AlN (space group P63mc), ordered alloy with P on 1 of 8 N sites, wurtzite structure, neutral Al8N7P cell of symmetry P3m1, in tension along [0001], other stresses relaxed by r²SCAN -> length of the most stretched Al–N bond at 0% tensile strain 1.953 Å, length of the most stretched Al–N bond at 1% tensile strain 1.967 Å, length of the most stretched Al–N bond at 2.5% tensile strain 1.989 Å, length of the most stretched Al–N bond at 5% tensile strain 2.036 Å, length of the most stretched Al–N bond at 7.5% tensile strain 2.100 Å, length of the most stretched Al–N bond at 10% tensile strain 2.197 Å
alpha-Si3N4 (space group P31c, #159), interstitial palladium atom (Pd_i) by r2SCAN with HSE06 band edges (remark: a lower state may be missing; a charge may not be stable; a further charge may be stable; the carriers may be the host's own) -> lower limit of the stable charge states -4 e
orthorhombic NiSi (space group Pnma, #62), free-standing (100) slab, 1.28 nm thick,, 20 atomic layers, both faces Si-terminated and cut 0.87 Å above the next Ni layer, 300 K, current along [010] by RPBE on rescaled r2SCAN geometries (remark: not checked against measurements) -> width-normalized ballistic conductance 8.66 G₀/nm, ballistic conductance normalised to cross-sectional area 0.516 ×10¹⁵ S/m², ballistic conductance per area normalized to the bulk value 0.917, conductivity ratio σ/σ_bulk assuming equal, constant relaxation times 0.565
zinc-blende Si0.5Ge0.5, substitutional cadmium on the silicon site (Cd_Si), an ordered alloy, net spin 2 μB at charge 0 and 1 μB at charge -1 by HSE (remark: the spin is unsure; from an extrapolated curve; such values missed their lab check) -> Franck–Condon relaxation energy in charge state 0 after a vertical transition from charge state -1 0.08 eV, Huang–Rhys S of the final charge state 0 after a vertical transition at the geometry of charge state -1 5.4
β-Ga2O3 (space group C2/m, #12), complex formed by substitutional carbon on the oxygen site and substitutional carbon on the oxygen site (C_O–C_O), charge -1, spin 1/2, on the O site with 3 Ga at a mean 1.87 Å and the O site with 3 Ga at a mean 1.87 Å, about C2h symmetry, nucleus: O with 3 Ga at 1.83 to 1.95 Å, 3.13 Å from the atom with the most spin, mean of 4 alike by r2SCAN on HSE06 geometries (remark: in a test radical the isotropic part was over 25% off the all-electron value) -> a_iso(¹⁷O) -13.9 MHz, ¹⁷O axial hyperfine parameter b with A∥ = a + 2b -3.41 MHz
Ti substituting for Ru at the Σ3 (111)[1-10] symmetric tilt grain boundary in CsCl-type RuAl, substituting for Ru 2.6 Å from the boundary plane, one solute atom per 0.62 nm² by r²SCAN (remark: not checked against measurements) -> solute binding energy relative to a substitutional site in bulk RuAl, negative if bound -0.39 eV
rhombohedral Al2O3 (space group R-3c, #167), corundum-type structure, in compression along [10-10], other stresses relaxed by r²SCAN (remark: not checked against measurements; approximate; only a few wavevectors were tested) -> ideal strength (true stress, limited by elastic instability) 122.8 GPa, engineering compression strain at which the crystal first becomes unstable 18.5 %
fluorinated monoclinic ZrO2(-111), with 18.0 F per nm², etch step *ZrF4 + HCl(g) → *ZrF4-Cl + H (on 1 O) (HCl splitting its H-Cl bond), at a site with one Zr that starts bonded to O at 1.97, O at 1.99, O at 2.24, F at 2.02, F at 2.07, F at 2.16 and F at 2.36 Å, 1.33 nm² cell by rev-vdW-DF2//r2SCAN+rVV10 (remark: not checked against measurements; a lower path may exist; the product is barely a minimum; the saddle may be that of another motion; the surface is metastable, as it has a lower form) -> backward barrier 0.01 eV
bare W(110) versus amorphous Si3N4 with 4.3 NH2 and 4.3 NH per nm², initial uptake of tetrakis(dimethylamido)hafnium after the inhibitor butyl(dimethylamino)dimethylsilane (100 Pa; a layer with a one-molecule gap in each cell wherever it stays), precursor at 10 Pa by transition-state theory on r2SCAN+rVV10 (no better than guessing on published processes) (remark: this method missed its lab check on sticking probabilities; first steps on ideal surfaces, not a film's selectivity; one patch of a glass that a learned potential made; the limits are for a further step that takes 1 s or no time; the slab has a lower form; this approach missed its lab check on selectivity; uptake on W(110) is rough) -> lower limit of the common logarithm of the W(110)-to-Si3N4 uptake-rate ratio at 250 °C -4.5, lower limit of the common logarithm of the W(110)-to-Si3N4 uptake-rate ratio at 350 °C -5.0, upper bound of log_10(r_W(110)/r_Si3N4), r = uptake rate, at 250 °C -2.5, upper bound of log_10(r_W(110)/r_Si3N4), r = uptake rate, at 350 °C -2.1
bare Ir(111), N atom (bonded to 2 C and Zr, and to Ir of the surface; one of 2 alike) of intact adsorbed Zr(NMe2)4, coverage 0.98 per nm² by RPBE ΔSCF on r2SCAN+rVV10 geometries (remark: its lab check passed, but had no case like this) -> N 1s binding energy (referenced to the Fermi level, calibrated to one measured line) 398.00 eV
B3-type Al0.83Sc0.17N with Ga at 33.3% cation-site occupancy, stress-free, one quasi-random Al24Ga16Sc8N48 cell by HSE06 on r2SCAN+rVV10 geometries (remark: not checked against measurements) -> VBM relative to wurtzite, aligned at the anions -0.15 eV, conduction-band offset relative to the wurtzite phase, aligned at the anions -0.37 eV
amorphous SiO2 with 4.1 OH/nm², band of the O-H stretch of hydrogen-bonded OH bonded to Si (the lower in wavenumber of 2 such; one mode per cell) at the reacting site after the step O-SiHCl2* + H2O → O-SiHCl(OH)* + HCl (earlier: SiHCl3 binds at O-H and loses Cl as HCl), 1.5 nm² cell by GGA-PBEsol (remark: one small patch, and a learned potential made the glass; the product may have lower forms) -> avg. bond length (stretching bonds) 1.020 Å